Computed values

tetragonal MgGeAs₂ (#122), self-trapped hole; r2SCAN (remark: no self-trapped carrier was found); EST: 0.00 eV
VO₂(B) (#12), (001)-oriented surface, O-terminated, with V beneath; r2SCAN; mean in-plane tensile surface stress: 1.8 N/m
tetragonal AgCuHgSiS₄ (#82), S vacancy defect, in the growth environment that most promotes this defect; r²SCAN with HSE06 band edges (remark: further charges may be stable); ΔEf(q = +2) with the Fermi energy at the VBM: 0.65 eV; ΔEf(q = 0) with the Fermi energy at the VBM: 1.27 eV; ΔEf(q = -1) with the Fermi energy at the VBM: 2.84 eV; ΔEf(q = -2) with the Fermi energy at the VBM: 4.56 eV
rhombohedral Co₄ZnSi₃ (#146), (101̄1)-oriented surface, CoSi-terminated, with CoSi and Co beneath and, on the other side, CoZn-terminated, with Si beneath; r2SCAN; average surface energy: 2.02 J/m2; mean tensile surface stress averaged over in-plane directions: 2.1 N/m
rhombohedral KZn₂(BO₃)Cl₂ (#155), B vacancy defect; r²SCAN with HSE06 band edges; no-phonon line energy for hole trapping by the defect in charge state -2: 2.93 eV; Franck–Condon relaxation energy on hole trapping by the -2 charge state: 1.70 eV; average phonon energy for hole capture in charge state -2: 19 meV; lower-bound estimate of the Huang–Rhys parameter S for hole trapping in charge state -2: 88.4; classical barrier ΔEb for non-radiative hole capture in the -2 charge state: 0.22 eV; Eem (radiative h⁺ capture, initial charge -2): 1.23 eV
orthorhombic Hg₂BeTe₃ (#36), self-trapped electron; r²SCAN+rVV10 (remark: no self-trapped carrier was found); EST: 0.00 eV
Zn0.75Mn0.25S (F-43m), random alloy; HSE06; calculated bandgap energy: 3.2 eV
tetragonal Ga₄SnSb₂Se (#121), (001)-oriented surface, terminated by half a plane of Ga, with SnSe beneath, from the bulk band edges; HSE06; valence band maximum below the vacuum level: 4.6 eV
orthorhombic HgCdS₂ (#33), neutral Hg vacancy defect, Hg-rich; r²SCAN+rVV10; defect formation enthalpy ΔHf: 2.7 eV
Zr₀.₅Fe₀.₅Pt₃ (#221), random alloy; r2SCAN; alloy formation energy relative to the end members: 1.2 meV/atom; symmetric Margules parameter W: 0.019 eV per shared site; net spin magnetic moment per atom: 0.00 μB per atom; ρ_calc: 17.66 g/cc; volume in excess of the Vegard's law prediction: 0.3 %
tetragonal Ag₂CuSnSe₄ (#82), (001)-oriented surface, terminated by half a plane of Se, with AgCu beneath and, on the other side, terminated by half a plane of Se, with AgSn beneath; r²SCAN+rVV10; average surface energy: 0.64 J/m2; mean tensile surface stress averaged over in-plane directions: 0.4 N/m
triclinic Na₂HfSi₂O₇ (#2), N-on-O substitution, on the 2i (0.22, 0.61, 0.83) site; r²SCAN with HSE06 band edges (remark: further charges may be stable); ZPL position for electron capture by a center of charge 0: 4.11 eV; E_rel (e⁻ capture at q = 0): 1.43 eV; average vibrational quantum for electron capture by a centre of charge 0: 83 meV; lower bound on the Huang–Rhys factor S for electron capture in charge state 0: 17.1; classical barrier for nonradiative electron capture in the 0 charge state: 1.26 eV; Eem (radiative e⁻ capture, initial charge 0): 2.68 eV
Ag2In2TeSe3 (C2); r²SCAN+rVV10; ΔE_hull: 8 meV/atom; atomisation energy per atom: 3.23 eV per atom; ρ_calc: 5.80 g/cc; formation energy with SOC: -0.446 eV per atom
double perovskite NaNd₂IrO₆, (010)-oriented surface, O-terminated, with O beneath; r2SCAN (remark: 4f moments left out); atom-projected moment m of the Ir atoms closest to the surface: 0.75 Bohr magnetons
SrCaCo(PO4)2 (P-1), (01-1) surface, ending in 2 O over O, from the bulk band edges; r²SCAN+U; electron affinity χ: 2.8 eV
strontianite (SrCO₃), (001)-oriented surface, SrO-terminated, with 2 O beneath, from the bulk band edges; r2SCAN; electron affinity χ: -0.2 eV